Calculated properties

[PBEsol] Ni3Al2 (P4/mmm), +0.75% biaxial strain in the (001) plane: unit-cell parameter a = 2.900 Å, unit-cell parameter c = 13.68 Å, theoretical density = 6.641 g/cc, mean NN distance = 2.455 Å, minimum first-shell distance around Al = 2.428 Å, first-shell Al bond distance (max.) = 2.900 Å
[PBE] ordered Sn0.0625Ge0.5625Si0.375 (P3m1, #156), +2.4% biaxial strain parallel to (0001): unit-cell parameter a = 4.121 Å, unit-cell parameter c = 26.25 Å, theoretical density = 4.047 g/cc, mean NN distance = 2.466 Å, minimum first-shell distance around Sn = 2.598 Å, first-shell Sn bond distance (max.) = 2.636 Å
[r2SCAN] ordered NiSi0.25Ge0.75 (Pm, #6): unit-cell parameter a = 5.288 Å, cell length b = 3.395 Å, unit-cell parameter c = 5.764 Å, theoretical density = 7.714 g/cc, mean NN distance = 2.310 Å, ∠(a, c) of the conventional cell = 90.02 °
[PBE] ordered GaAs0.5Sb0.5 (P3m1, #156), +2% biaxial strain parallel to (0001): unit-cell parameter a = 4.308 Å, unit-cell parameter c = 6.915 Å, theoretical density = 5.022 g/cc, mean NN distance = 2.569 Å, minimum first-shell distance around Ga = 2.508 Å, first-shell Ga bond distance (max.) = 2.702 Å
[LDA] MoSSe, two-dimensional structure: unit-cell parameter a = 3.177 Å, mean NN distance = 2.418 Å, thickness excluding van der Waals radii = 3.207 Å
[PBE+D3(BJ)] BiVC2 (P63mc), +1.2% biaxial strain in the (0001) plane: unit-cell parameter a = 3.389 Å, unit-cell parameter c = 13.47 Å, theoretical density = 7.038 g/cc, mean NN distance = 2.023 Å, minimum first-shell distance around C = 1.907 Å, first-shell C bond distance (max.) = 1.985 Å
[PBE] manganese monoselenide (R-3m, #166), under an applied pressure of 6 GPa: unit-cell parameter a = 3.725 Å, unit-cell parameter c = 9.086 Å, theoretical density = 6.109 g/cc, mean NN distance = 2.630 Å, minimum first-shell distance around Se = 2.630 Å, first-shell Se bond distance (max.) = 2.630 Å [lab value: MnSe (Fm-3m) at ambient pressure: density = 5.55 g/cm³ (288 K)]
[PBEsol] Zr2NO (R-3m, #166), under an applied pressure of 5 GPa: unit-cell parameter a = 3.195 Å, unit-cell parameter c = 15.72 Å, theoretical density = 7.613 g/cc, mean NN distance = 2.240 Å, minimum first-shell distance around O = 2.311 Å, first-shell O bond distance (max.) = 2.311 Å
[r2SCAN] LaPt3Ga2 (P6/mmm), +2% biaxial strain in the (0001) plane: unit-cell parameter a = 5.748 Å, unit-cell parameter c = 3.936 Å, theoretical density = 12.73 g/cc, mean NN distance = 2.698 Å, minimum first-shell distance around Pt = 2.574 Å, first-shell Pt bond distance (max.) = 2.874 Å
[PBEsol] TiZnLi2H8 (P-1, #2), uniaxially strained by -3% along [001]: unit-cell parameter a = 5.295 Å, cell length b = 5.735 Å, unit-cell parameter c = 7.027 Å, theoretical density = 2.335 g/cc, mean NN distance = 1.753 Å, minimum first-shell distance around H = 1.585 Å
[PBEsol] TiGeSi2N4O2 (P1, #1), uniaxially strained by -2.4% along [010]: unit-cell parameter a = 5.099 Å, cell length b = 5.297 Å, unit-cell parameter c = 5.462 Å, theoretical density = 3.343 g/cc, mean NN distance = 1.713 Å, minimum first-shell distance around O = 1.635 Å
[LDA] GeSSe (C2, #5): unit-cell parameter a = 7.723 Å, cell length b = 9.476 Å, unit-cell parameter c = 5.389 Å, theoretical density = 4.311 g/cc, mean NN distance = 2.272 Å [lab value: GeSSe (α): density = 4 g/cm³]